Relaxed structures from a DFT study of the etch step *Al + *NH2 + HCl(g) → *Al-Cl + NH3(g) (HCl turning NH2 into NH3; once the site has reacted with 1 HCl) on AlN(10-10), with one NH2 on each top Al and one H on each top N

They can include metastable forms, forms that only their symmetry keeps from distorting, and reference structures, such as a clean host or a free molecule. Many lattices were held, and may come from another functional. Learned potentials proposed many of the starting structures, and made any amorphous part.

A slab (48 Al, 1 Cl, 37 H and 60 N atoms), relaxed in r2SCAN+rVV10 with the first 72 atoms held:
146
Lattice="10.556 0 0 -4.6852 8.7729 0 0 0 27.5" pbc="T T F"
H 1.182 0.505 6
H 3.919 1.971 6
H 6.657 3.428 6
H -1.161 4.895 6
H 1.577 6.352 6
H 4.315 7.818 6
H 2.739 0.37 6.476
H 5.476 1.83 6.475
H 8.215 3.294 6.476
H 0.396 4.754 6.476
H 3.135 6.218 6.476
H 5.872 7.679 6.476
N 1.778 0.233 6.77
N 4.515 1.695 6.77
N 7.253 3.156 6.77
N -0.566 4.62 6.77
N 2.173 6.081 6.771
N 4.91 7.544 6.77
H 8.093 1.277 7.665
H 0.274 2.738 7.665
H 3.012 4.201 7.665
H 5.75 5.662 7.665
H -2.068 7.125 7.665
H 0.67 8.586 7.665
Al 1.391 0.721 8.49
Al 4.128 2.183 8.49
Al 6.866 3.645 8.49
Al -0.952 5.107 8.49
Al 1.786 6.569 8.49
Al 4.524 8.031 8.49
N 8.298 0.921 8.607
N 0.48 2.384 8.607
N 3.218 3.846 8.607
N 5.956 5.308 8.607
N -1.863 6.77 8.607
N 0.875 8.232 8.607
N 3.023 0.95 9.423
N 5.761 2.412 9.423
N -2.057 3.875 9.423
N 0.681 5.337 9.423
N 3.418 6.799 9.423
N -4.4 8.261 9.423
Al 6.633 0.752 9.457
Al 9.371 2.214 9.457
Al 1.553 3.676 9.457
Al 4.29 5.138 9.457
Al 7.028 6.6 9.457
Al -0.79 8.062 9.457
Al 0.003 0.001 11.213
N 6.924 0.212 11.232
Al 2.741 1.463 11.213
N -0.894 1.674 11.232
Al 5.479 2.925 11.213
N 1.843 3.136 11.232
Al -2.339 4.387 11.213
N 4.581 4.598 11.232
Al 0.398 5.849 11.213
N -3.237 6.06 11.232
Al 3.136 7.311 11.213
N -0.499 7.522 11.232
Al 5.278 0.001 12.131
N 1.648 0.213 12.116
Al 8.016 1.463 12.131
N 4.386 1.676 12.116
Al 0.198 2.925 12.131
N 7.124 3.138 12.116
Al 2.936 4.387 12.131
N -0.694 4.6 12.116
Al 5.673 5.849 12.131
N 2.043 6.062 12.116
Al -2.145 7.311 12.131
N 4.781 7.524 12.116
Al 1.375 0.722 13.905
N 8.286 0.937 13.911
Al 4.12 2.187 13.898
N 0.477 2.403 13.915
Al 6.831 3.666 13.898
N 3.232 3.866 13.908
Al -0.979 5.131 13.896
N 5.963 5.347 13.941
Al 1.769 6.597 13.892
N -1.869 6.799 13.942
Al 4.497 8.033 13.891
N 0.854 8.254 13.942
Al 6.642 0.733 14.832
N 3.034 0.929 14.793
Al 9.362 2.214 14.784
N 5.756 2.412 14.805
Al 1.578 3.673 14.782
N 8.474 3.883 14.778
Al 4.311 5.123 14.831
N 0.682 5.339 14.752
N 3.407 6.794 14.798
N 6.141 8.238 14.785
Al -3.488 6.577 14.89
Al -0.779 8.013 14.897
Al 10.404 0.062 16.49
Al 2.774 1.575 16.514
Al 0.447 5.838 16.527
N 6.909 0.217 16.616
N 9.598 1.713 16.562
Al 5.463 2.949 16.585
N 1.883 3.185 16.555
Al 8.207 4.368 16.564
N 4.609 4.619 16.618
Al 3.105 7.333 16.577
N -3.163 6.076 16.744
N -0.516 7.451 16.741
H -2.722 8.274 16.972
N 1.518 0.384 17.223
N -0.636 4.533 17.29
N 4.399 1.639 17.418
Al 0.246 2.885 17.445
N 7.115 3.126 17.443
N 2.07 6.025 17.416
N 4.776 7.521 17.4
Al 8.002 1.458 17.554
Al 2.97 4.381 17.555
Al 5.691 5.863 17.58
Al 0.604 8.741 17.608
Al -1.806 6.723 18.03
H 1.496 0.417 18.247
H -0.642 4.776 18.305
H 1.819 6.437 18.334
H 4.585 7.9 18.341
H 4.147 2.007 18.352
H 6.889 3.49 18.378
N 8.462 0.982 19.249
N 0.552 2.473 19.185
N 3.345 3.788 19.231
N 1.16 8.19 19.243
N 5.884 5.423 19.339
H 9.415 1.22 19.521
H 1.493 2.297 19.514
H -1.972 4.608 19.548
N -1.626 5.557 19.47
H 2.12 8.34 19.533
H 4.273 3.973 19.599
Cl -1.932 8.347 19.662
H 6.755 5.697 19.781
H 0.04 2.91 19.94
H 7.855 1.143 20.043
H 2.678 3.867 19.986
H 5.134 5.683 19.97
H 0.56 8.136 20.052
H -1.633 5.976 20.389

A slab (48 Al, 1 Cl, 37 H and 60 N atoms), relaxed in r2SCAN+rVV10 with the first 72 atoms held:
146
Lattice="10.556 0 0 -4.6852 8.7729 0 0 0 27.5" pbc="T T F"
H 1.182 0.505 6
H 3.919 1.971 6
H 6.657 3.428 6
H -1.161 4.895 6
H 1.577 6.352 6
H 4.315 7.818 6
H 2.739 0.37 6.476
H 5.476 1.83 6.475
H 8.215 3.294 6.476
H 0.396 4.754 6.476
H 3.135 6.218 6.476
H 5.872 7.679 6.476
N 1.778 0.233 6.77
N 4.515 1.695 6.77
N 7.253 3.156 6.77
N -0.566 4.62 6.77
N 2.173 6.081 6.771
N 4.91 7.544 6.77
H 8.093 1.277 7.665
H 0.274 2.738 7.665
H 3.012 4.201 7.665
H 5.75 5.662 7.665
H -2.068 7.125 7.665
H 0.67 8.586 7.665
Al 1.391 0.721 8.49
Al 4.128 2.183 8.49
Al 6.866 3.645 8.49
Al -0.952 5.107 8.49
Al 1.786 6.569 8.49
Al 4.524 8.031 8.49
N 8.298 0.921 8.607
N 0.48 2.384 8.607
N 3.218 3.846 8.607
N 5.956 5.308 8.607
N -1.863 6.77 8.607
N 0.875 8.232 8.607
N 3.023 0.95 9.423
N 5.761 2.412 9.423
N -2.057 3.875 9.423
N 0.681 5.337 9.423
N 3.418 6.799 9.423
N -4.4 8.261 9.423
Al 6.633 0.752 9.457
Al 9.371 2.214 9.457
Al 1.553 3.676 9.457
Al 4.29 5.138 9.457
Al 7.028 6.6 9.457
Al -0.79 8.062 9.457
Al 0.003 0.001 11.213
N 6.924 0.212 11.232
Al 2.741 1.463 11.213
N -0.894 1.674 11.232
Al 5.479 2.925 11.213
N 1.843 3.136 11.232
Al -2.339 4.387 11.213
N 4.581 4.598 11.232
Al 0.398 5.849 11.213
N -3.237 6.06 11.232
Al 3.136 7.311 11.213
N -0.499 7.522 11.232
Al 5.278 0.001 12.131
N 1.648 0.213 12.116
Al 8.016 1.463 12.131
N 4.386 1.676 12.116
Al 0.198 2.925 12.131
N 7.124 3.138 12.116
Al 2.936 4.387 12.131
N -0.694 4.6 12.116
Al 5.673 5.849 12.131
N 2.043 6.062 12.116
Al -2.145 7.311 12.131
N 4.781 7.524 12.116
Al 1.375 0.724 13.905
N 8.283 0.933 13.911
Al 4.121 2.192 13.895
N 0.477 2.404 13.918
Al 6.829 3.664 13.896
N 3.23 3.87 13.911
Al -0.977 5.13 13.896
N 5.962 5.345 13.942
Al 1.77 6.598 13.896
N -1.869 6.798 13.94
Al 4.497 8.031 13.893
N 0.854 8.254 13.941
Al 6.64 0.731 14.833
N 3.039 0.934 14.784
Al 9.362 2.209 14.786
N 5.755 2.411 14.81
Al 1.571 3.681 14.787
N 8.471 3.877 14.761
Al 4.312 5.124 14.833
N 0.681 5.349 14.759
N 3.409 6.795 14.807
N 6.144 8.233 14.781
Al -3.486 6.573 14.888
Al -0.782 8.015 14.888
Al 10.412 0.048 16.49
Al 2.781 1.598 16.498
Al 8.224 4.36 16.549
Al 0.424 5.825 16.546
N 6.897 0.207 16.622
N 9.593 1.686 16.56
Al 5.469 2.953 16.592
N 1.881 3.194 16.562
N 4.608 4.62 16.624
Al 3.114 7.335 16.587
N -3.158 6.074 16.744
N -0.539 7.463 16.74
H -2.69 8.302 16.891
N 1.541 0.396 17.184
N -0.636 4.501 17.271
N 4.392 1.65 17.427
N 7.127 3.121 17.431
N 2.062 6.045 17.423
N 4.795 7.511 17.419
Al 0.228 2.875 17.451
Al 7.998 1.447 17.553
Al 2.964 4.392 17.554
Al 5.699 5.847 17.586
Al 0.59 8.745 17.591
Al -1.833 6.756 18.021
H 1.563 0.376 18.211
H -0.799 4.751 18.336
H 4.182 2.042 18.361
H 6.979 3.513 18.37
H 1.804 6.39 18.359
H 4.577 7.907 18.351
N 0.421 2.504 19.214
N 8.356 0.884 19.251
N 3.233 3.79 19.254
N 5.971 5.334 19.312
N 0.902 8.191 19.294
N -1.374 5.587 19.43
H 9.206 1.318 19.608
H 2.408 3.306 19.605
H 0.863 1.731 19.692
H 5.41 4.596 19.718
H 1.834 8.227 19.688
Cl -2.425 8.225 19.771
H 0.065 3.16 19.897
H -2.229 5.253 19.872
H 7.643 0.991 19.963
H 3.509 4.453 19.968
H 6.153 6.027 20.029
H 0.229 8.358 20.031
H -0.829 6.059 20.144

A slab (48 Al, 1 Cl, 37 H and 60 N atoms), relaxed in r2SCAN+rVV10 with the first 72 atoms held:
146
Lattice="10.556 0 0 -4.6852 8.7729 0 0 0 27.5" pbc="T T F"
H 1.182 0.505 6
H 3.919 1.971 6
H 6.657 3.428 6
H -1.161 4.895 6
H 1.577 6.352 6
H 4.315 7.818 6
H 2.739 0.37 6.476
H 5.476 1.83 6.475
H 8.215 3.294 6.476
H 0.396 4.754 6.476
H 3.135 6.218 6.476
H 5.872 7.679 6.476
N 1.778 0.233 6.77
N 4.515 1.695 6.77
N 7.253 3.156 6.77
N -0.566 4.62 6.77
N 2.173 6.081 6.771
N 4.91 7.544 6.77
H 8.093 1.277 7.665
H 0.274 2.738 7.665
H 3.012 4.201 7.665
H 5.75 5.662 7.665
H -2.068 7.125 7.665
H 0.67 8.586 7.665
Al 1.391 0.721 8.49
Al 4.128 2.183 8.49
Al 6.866 3.645 8.49
Al -0.952 5.107 8.49
Al 1.786 6.569 8.49
Al 4.524 8.031 8.49
N 8.298 0.921 8.607
N 0.48 2.384 8.607
N 3.218 3.846 8.607
N 5.956 5.308 8.607
N -1.863 6.77 8.607
N 0.875 8.232 8.607
N 3.023 0.95 9.423
N 5.761 2.412 9.423
N -2.057 3.875 9.423
N 0.681 5.337 9.423
N 3.418 6.799 9.423
N -4.4 8.261 9.423
Al 6.633 0.752 9.457
Al 9.371 2.214 9.457
Al 1.553 3.676 9.457
Al 4.29 5.138 9.457
Al 7.028 6.6 9.457
Al -0.79 8.062 9.457
Al 0.003 0.001 11.213
N 6.924 0.212 11.232
Al 2.741 1.463 11.213
N -0.894 1.674 11.232
Al 5.479 2.925 11.213
N 1.843 3.136 11.232
Al -2.339 4.387 11.213
N 4.581 4.598 11.232
Al 0.398 5.849 11.213
N -3.237 6.06 11.232
Al 3.136 7.311 11.213
N -0.499 7.522 11.232
Al 5.278 0.001 12.131
N 1.648 0.213 12.116
Al 8.016 1.463 12.131
N 4.386 1.676 12.116
Al 0.198 2.925 12.131
N 7.124 3.138 12.116
Al 2.936 4.387 12.131
N -0.694 4.6 12.116
Al 5.673 5.849 12.131
N 2.043 6.062 12.116
Al -2.145 7.311 12.131
N 4.781 7.524 12.116
Al 1.374 0.724 13.905
N 8.285 0.935 13.911
Al 4.121 2.191 13.895
N 0.477 2.406 13.918
Al 6.828 3.664 13.895
N 3.231 3.871 13.911
Al -0.979 5.13 13.897
N 5.963 5.347 13.941
Al 1.766 6.595 13.899
N -1.867 6.799 13.94
Al 4.495 8.031 13.892
N 0.855 8.254 13.942
Al 6.641 0.732 14.832
N 3.036 0.933 14.783
Al 9.363 2.21 14.785
N 5.755 2.412 14.808
Al 1.574 3.681 14.787
N 8.47 3.877 14.764
Al 4.313 5.126 14.835
N 0.674 5.346 14.771
N 3.406 6.794 14.805
N 6.141 8.233 14.782
Al -3.484 6.576 14.885
Al -0.779 8.017 14.89
Al 10.404 0.048 16.49
Al 2.781 1.592 16.499
Al 8.209 4.366 16.544
N 6.908 0.208 16.619
N 9.6 1.695 16.562
Al 5.46 2.957 16.588
N 1.885 3.195 16.557
N 4.616 4.632 16.624
Al 0.42 5.831 16.559
Al 3.108 7.325 16.586
N -3.145 6.08 16.741
N -0.53 7.47 16.741
H -2.704 8.298 16.891
N 1.529 0.393 17.185
N -0.655 4.5 17.28
N 4.397 1.645 17.413
Al 0.248 2.879 17.449
N 7.121 3.121 17.433
N 2.059 6.031 17.429
N 4.783 7.509 17.423
Al 8.004 1.449 17.547
Al 2.972 4.385 17.566
Al 5.719 5.865 17.587
Al 0.6 8.753 17.595
Al -1.825 6.792 18.034
H 1.545 0.378 18.213
H 4.153 2.058 18.337
H -0.89 4.647 18.297
H 6.939 3.45 18.386
H 1.823 6.421 18.356
H 4.579 7.92 18.351
N 8.422 0.925 19.243
N 0.495 2.576 19.212
N 3.389 3.79 19.221
N 6.019 5.469 19.334
N 1.018 8.189 19.272
H 9.328 1.288 19.542
N -1.325 5.67 19.466
H 1.959 8.312 19.624
H 1.162 1.969 19.668
H 4.234 4.137 19.665
H 6.922 5.187 19.691
H -0.335 5.807 19.679
Cl -2.248 8.363 19.752
H -0.012 3.101 19.912
H 2.677 3.585 19.907
H 7.773 1.076 20.006
H 0.361 8.27 20.037
H 5.539 5.961 20.076
H -1.791 5.962 20.319

A slab (48 Al, 1 Cl, 37 H and 60 N atoms), relaxed in r2SCAN+rVV10 with the first 72 atoms held:
146
Lattice="10.556 0 0 -4.6852 8.7729 0 0 0 30" pbc="T T F"
H 1.182 0.505 6
H 3.919 1.971 6
H 6.657 3.428 6
H -1.161 4.895 6
H 1.577 6.352 6
H 4.315 7.818 6
H 2.739 0.37 6.476
H 5.476 1.83 6.475
H 8.215 3.294 6.476
H 0.396 4.754 6.475
H 3.135 6.218 6.476
H 5.872 7.679 6.476
N 1.778 0.233 6.77
N 4.515 1.695 6.77
N 7.253 3.156 6.771
N -0.566 4.62 6.77
N 2.173 6.081 6.771
N 4.91 7.544 6.77
H 8.093 1.277 7.665
H 0.274 2.738 7.665
H 3.012 4.201 7.665
H 5.75 5.662 7.665
H -2.068 7.125 7.665
H 0.67 8.586 7.665
Al 1.391 0.721 8.49
Al 4.128 2.183 8.49
Al 6.866 3.645 8.49
Al -0.952 5.107 8.49
Al 1.786 6.569 8.49
Al 4.524 8.031 8.49
N 8.298 0.921 8.607
N 0.48 2.384 8.607
N 3.218 3.846 8.607
N 5.956 5.308 8.607
N -1.863 6.77 8.607
N 0.875 8.232 8.607
N 3.023 0.95 9.423
N 5.761 2.412 9.423
N -2.057 3.875 9.423
N 0.681 5.337 9.423
N 3.418 6.799 9.423
N -4.4 8.261 9.423
Al 6.633 0.752 9.457
Al 9.371 2.214 9.457
Al 1.553 3.676 9.457
Al 4.29 5.138 9.457
Al 7.028 6.6 9.457
Al -0.79 8.062 9.457
Al 0.003 0.001 11.213
N 6.924 0.212 11.232
Al 2.741 1.463 11.213
N -0.894 1.674 11.232
Al 5.479 2.925 11.213
N 1.843 3.136 11.232
Al -2.339 4.387 11.213
N 4.581 4.598 11.232
Al 0.398 5.849 11.213
N -3.237 6.06 11.232
Al 3.136 7.311 11.213
N -0.499 7.522 11.232
Al 5.278 0.001 12.131
N 1.648 0.213 12.116
Al 8.016 1.463 12.131
N 4.386 1.676 12.116
Al 0.198 2.925 12.131
N 7.124 3.138 12.116
Al 2.936 4.387 12.131
N -0.694 4.6 12.116
Al 5.673 5.849 12.131
N 2.043 6.062 12.116
Al -2.145 7.311 12.131
N 4.781 7.524 12.116
Al 1.374 0.723 13.905
N 8.286 0.938 13.911
Al 4.12 2.187 13.898
N 0.476 2.403 13.915
Al 6.831 3.666 13.899
N 3.232 3.867 13.909
Al -0.979 5.131 13.896
N 5.963 5.347 13.941
Al 1.768 6.597 13.891
N -1.869 6.799 13.942
Al 4.497 8.033 13.892
N 0.854 8.254 13.942
Al 6.642 0.733 14.832
N 3.033 0.929 14.791
Al 9.362 2.215 14.784
N 5.756 2.412 14.805
Al 1.578 3.674 14.781
N 8.474 3.884 14.778
Al 4.311 5.123 14.83
N 0.682 5.34 14.753
N 3.407 6.794 14.797
N 6.141 8.238 14.784
Al -3.488 6.577 14.89
Al -0.78 8.013 14.896
Al 10.403 0.062 16.49
Al 2.774 1.575 16.513
Al 0.445 5.839 16.528
N 6.908 0.217 16.616
N 9.597 1.713 16.562
Al 5.462 2.95 16.585
N 1.882 3.185 16.554
Al 8.207 4.37 16.564
N 4.608 4.619 16.617
Al 3.103 7.333 16.575
N -3.164 6.077 16.744
N -0.518 7.451 16.741
H -2.725 8.273 16.971
N 1.518 0.384 17.221
N -0.637 4.534 17.29
N 4.398 1.639 17.417
Al 0.245 2.886 17.444
N 7.115 3.126 17.443
N 2.069 6.025 17.415
N 4.775 7.522 17.398
Al 8.003 1.457 17.554
Al 2.97 4.382 17.553
Al 5.69 5.865 17.579
Al 0.603 8.741 17.608
Al -1.809 6.725 18.033
H 1.495 0.419 18.245
H -0.643 4.776 18.305
H 1.817 6.437 18.333
H 4.583 7.902 18.339
H 4.145 2.008 18.351
H 6.889 3.489 18.378
N 8.462 0.981 19.248
N 0.551 2.471 19.183
N 3.342 3.788 19.23
N 1.16 8.19 19.243
N 5.88 5.429 19.339
H 9.415 1.217 19.522
H 1.493 2.301 19.513
H -1.978 4.606 19.544
N -1.632 5.555 19.47
H 2.12 8.333 19.53
H 4.269 3.974 19.6
Cl -1.933 8.346 19.665
H 6.751 5.698 19.783
H 0.034 2.904 19.939
H 7.853 1.139 20.041
H 2.673 3.871 19.983
H 5.129 5.693 19.968
H 0.56 8.141 20.053
H -1.639 5.971 20.391

A slab (48 Al, 2 Cl, 38 H and 60 N atoms), relaxed in r2SCAN+rVV10 with the first 72 atoms held:
148
Lattice="10.556 0 0 -4.6852 8.7729 0 0 0 30" pbc="T T F"
H 1.182 0.505 6
H 3.919 1.971 6
H 6.657 3.428 6
H -1.161 4.895 6
H 1.577 6.352 6
H 4.315 7.818 6
H 2.739 0.37 6.476
H 5.476 1.83 6.475
H 8.215 3.294 6.476
H 0.396 4.754 6.475
H 3.135 6.218 6.476
H 5.872 7.679 6.476
N 1.778 0.233 6.77
N 4.515 1.695 6.77
N 7.253 3.156 6.771
N -0.566 4.62 6.77
N 2.173 6.081 6.771
N 4.91 7.544 6.77
H 8.093 1.277 7.665
H 0.274 2.738 7.665
H 3.012 4.201 7.665
H 5.75 5.662 7.665
H -2.068 7.125 7.665
H 0.67 8.586 7.665
Al 1.391 0.721 8.49
Al 4.128 2.183 8.49
Al 6.866 3.645 8.49
Al -0.952 5.107 8.49
Al 1.786 6.569 8.49
Al 4.524 8.031 8.49
N 8.298 0.921 8.607
N 0.48 2.384 8.607
N 3.218 3.846 8.607
N 5.956 5.308 8.607
N -1.863 6.77 8.607
N 0.875 8.232 8.607
N 3.023 0.95 9.423
N 5.761 2.412 9.423
N -2.057 3.875 9.423
N 0.681 5.337 9.423
N 3.418 6.799 9.423
N -4.4 8.261 9.423
Al 6.633 0.752 9.457
Al 9.371 2.214 9.457
Al 1.553 3.676 9.457
Al 4.29 5.138 9.457
Al 7.028 6.6 9.457
Al -0.79 8.062 9.457
Al 0.003 0.001 11.213
N 6.924 0.212 11.232
Al 2.741 1.463 11.213
N -0.894 1.674 11.232
Al 5.479 2.925 11.213
N 1.843 3.136 11.232
Al -2.339 4.387 11.213
N 4.581 4.598 11.232
Al 0.398 5.849 11.213
N -3.237 6.06 11.232
Al 3.136 7.311 11.213
N -0.499 7.522 11.232
Al 5.278 0.001 12.131
N 1.648 0.213 12.116
Al 8.016 1.463 12.131
N 4.386 1.676 12.116
Al 0.198 2.925 12.131
N 7.124 3.138 12.116
Al 2.936 4.387 12.131
N -0.694 4.6 12.116
Al 5.673 5.849 12.131
N 2.043 6.062 12.116
Al -2.145 7.311 12.131
N 4.781 7.524 12.116
Al 1.371 0.734 13.893
N 8.299 0.954 13.928
Al 4.115 2.188 13.893
N 0.473 2.403 13.922
Al 6.817 3.666 13.89
N 3.221 3.86 13.917
Al -0.972 5.128 13.889
N 5.949 5.351 13.944
Al 1.778 6.59 13.891
N -1.871 6.795 13.936
Al 4.491 8.041 13.887
N 0.862 8.251 13.938
N 0.694 5.317 14.743
Al 6.643 0.74 14.836
N 3.026 0.911 14.774
Al -1.181 2.237 14.82
N 5.746 2.413 14.791
Al 1.584 3.644 14.825
N 8.469 3.885 14.751
N 3.415 6.803 14.786
N 6.139 8.265 14.798
Al 4.289 5.116 14.865
Al -3.5 6.586 14.866
Al -0.772 8.005 14.883
Al 10.36 0.116 16.466
Al 2.781 1.532 16.49
Al 8.154 4.383 16.5
Al 0.499 5.837 16.499
N 6.939 0.226 16.613
Al 5.398 2.965 16.567
N 1.857 3.102 16.601
N 4.551 4.624 16.648
Al 3.121 7.33 16.566
N -0.923 1.781 16.657
N -3.182 6.109 16.715
N -0.482 7.436 16.701
H -3.057 7.984 17.024
N 1.602 0.217 17.316
N -0.722 4.625 17.266
N 4.402 1.579 17.378
N 7.069 3.17 17.365
N 2.106 6.03 17.392
N 4.793 7.565 17.391
Al 7.963 1.518 17.57
Al 5.657 5.857 17.561
Al 0.629 8.711 17.594
Al 0.285 3.009 17.662
Al 2.825 4.319 17.83
Al -1.695 6.56 17.928
H 2.319 0.113 18.206
H 0.938 0.45 18.181
H 4.182 2.053 18.294
H 6.904 3.516 18.318
H -0.742 4.774 18.298
H 1.798 6.509 18.274
H 4.634 7.873 18.357
N 1.191 4.028 19.046
N 3.838 3.601 19.21
N 1.223 8.01 19.182
N 5.919 5.579 19.338
N 7.914 1.303 19.37
H 4.814 3.835 19.361
H 0.756 4.872 19.411
Cl 0.295 1.357 19.524
N -1.67 5.557 19.492
H 2.143 8.334 19.472
H -2.071 4.63 19.597
Cl -1.689 8.344 19.618
H 7.034 1.478 19.84
H 6.738 5.975 19.78
H 1.41 3.477 19.865
H 8.67 1.418 20.021
H 5.134 5.673 19.97
H 0.64 7.941 20.002
H 3.423 3.454 20.12
H -1.707 6.012 20.393

A slab (48 Al, 2 Cl, 38 H and 60 N atoms), relaxed in r2SCAN+rVV10 with the first 72 atoms held:
148
Lattice="10.556 0 0 -4.6852 8.7729 0 0 0 30" pbc="T T F"
H 1.182 0.505 6
H 3.919 1.971 6
H 6.657 3.428 6
H -1.161 4.895 6
H 1.577 6.352 6
H 4.315 7.818 6
H 2.739 0.37 6.476
H 5.476 1.83 6.475
H 8.215 3.294 6.476
H 0.396 4.754 6.475
H 3.135 6.218 6.476
H 5.872 7.679 6.476
N 1.778 0.233 6.77
N 4.515 1.695 6.77
N 7.253 3.156 6.771
N -0.566 4.62 6.77
N 2.173 6.081 6.771
N 4.91 7.544 6.77
H 8.093 1.277 7.665
H 0.274 2.738 7.665
H 3.012 4.201 7.665
H 5.75 5.662 7.665
H -2.068 7.125 7.665
H 0.67 8.586 7.665
Al 1.391 0.721 8.49
Al 4.128 2.183 8.49
Al 6.866 3.645 8.49
Al -0.952 5.107 8.49
Al 1.786 6.569 8.49
Al 4.524 8.031 8.49
N 8.298 0.921 8.607
N 0.48 2.384 8.607
N 3.218 3.846 8.607
N 5.956 5.308 8.607
N -1.863 6.77 8.607
N 0.875 8.232 8.607
N 3.023 0.95 9.423
N 5.761 2.412 9.423
N -2.057 3.875 9.423
N 0.681 5.337 9.423
N 3.418 6.799 9.423
N -4.4 8.261 9.423
Al 6.633 0.752 9.457
Al 9.371 2.214 9.457
Al 1.553 3.676 9.457
Al 4.29 5.138 9.457
Al 7.028 6.6 9.457
Al -0.79 8.062 9.457
Al 0.003 0.001 11.213
N 6.924 0.212 11.232
Al 2.741 1.463 11.213
N -0.894 1.674 11.232
Al 5.479 2.925 11.213
N 1.843 3.136 11.232
Al -2.339 4.387 11.213
N 4.581 4.598 11.232
Al 0.398 5.849 11.213
N -3.237 6.06 11.232
Al 3.136 7.311 11.213
N -0.499 7.522 11.232
Al 5.278 0.001 12.131
N 1.648 0.213 12.116
Al 8.016 1.463 12.131
N 4.386 1.676 12.116
Al 0.198 2.925 12.131
N 7.124 3.138 12.116
Al 2.936 4.387 12.131
N -0.694 4.6 12.116
Al 5.673 5.849 12.131
N 2.043 6.062 12.116
Al -2.145 7.311 12.131
N 4.781 7.524 12.116
Al 1.375 0.723 13.906
N 8.286 0.937 13.911
Al 4.12 2.187 13.898
N 0.477 2.403 13.915
Al 6.83 3.665 13.898
N 3.23 3.866 13.909
Al -0.979 5.131 13.895
N 5.963 5.347 13.94
Al 1.768 6.597 13.891
N -1.869 6.799 13.942
Al 4.497 8.033 13.891
N 0.853 8.254 13.942
Al 6.642 0.733 14.831
N 3.034 0.93 14.793
Al 9.363 2.213 14.783
N 5.755 2.411 14.806
Al 1.577 3.672 14.784
N 8.475 3.882 14.777
Al 4.31 5.123 14.828
N 0.681 5.338 14.752
N 3.407 6.794 14.796
N 6.141 8.237 14.784
Al -3.487 6.577 14.889
Al -0.781 8.014 14.897
Al 10.406 0.061 16.49
Al 2.77 1.574 16.517
Al 0.449 5.838 16.525
N 6.909 0.219 16.614
N 9.597 1.713 16.562
Al 5.46 2.949 16.585
N 1.878 3.186 16.56
Al 8.204 4.364 16.561
N 4.607 4.617 16.614
Al 3.105 7.335 16.574
N -3.164 6.072 16.74
N -0.516 7.45 16.74
H -2.722 8.264 17.013
N 1.518 0.382 17.225
N -0.641 4.539 17.295
N 4.397 1.64 17.424
N 7.113 3.125 17.439
N 2.069 6.027 17.409
N 4.777 7.519 17.399
Al 0.239 2.883 17.453
Al 8.004 1.461 17.553
Al 2.97 4.387 17.551
Al 5.691 5.858 17.579
Al 0.607 8.738 17.608
Al -1.8 6.7 18.018
H 1.463 0.478 18.243
H -0.637 4.771 18.311
H 1.819 6.445 18.327
H 4.585 7.883 18.346
H 4.146 1.997 18.361
H 6.892 3.489 18.377
N 0.596 2.42 19.167
N 3.315 3.818 19.244
N 1.175 8.167 19.234
N 8.44 1.012 19.251
N 5.886 5.41 19.331
H 1.557 2.457 19.489
N -1.639 5.572 19.48
H 2.135 8.338 19.512
H 9.403 1.075 19.561
H 4.256 3.979 19.59
H -1.918 4.603 19.573
Cl -1.889 8.366 19.66
H 6.777 5.632 19.764
H -0.005 2.633 19.951
H 2.672 4.029 19.997
H 5.165 5.703 19.982
H 7.839 1.142 20.053
H 0.59 8.106 20.053
H -1.616 5.989 20.4
H -3.696 8.256 20.925
Cl 5.849 8.193 21.741
